DFT results

r²SCAN gives F5LiTe (Cc) an energy offset between the first and second valence bands of 0.04 eV.
r2SCAN+rVV10 predicts that Bi2CsPb2Rb (Imm2) has an energy offset between the first and second valence bands of 0.41 eV.
r2SCAN+rVV10 predicts that Ca2I2Po (P-3m1) has an energy offset between the first and second valence bands of 0.00 eV.
r2SCAN+rVV10 gives Cs2Se4Ti (C2/m) an energy offset between the first and second valence bands of 0.07 eV.